Simulation summary

rev-vdW-DF2 run on pristine (110) surface of rutile GeO2, ordered monolayer of the sulfonic acid C10H5F17O3S (R-SO3H → RSO3* + H*, R = 1H,1H,2H,2H-perfluorodecyl, H* on a surface anion), 2.24 molecules per nm², 2 per cell (remark: this kind of calculation missed its lab check; sensitive to the slab's thickness; such changes were mostly too negative) finished: WF shift vs. uncoated substrate (flat-band vacuum-level step) = -0.89 eV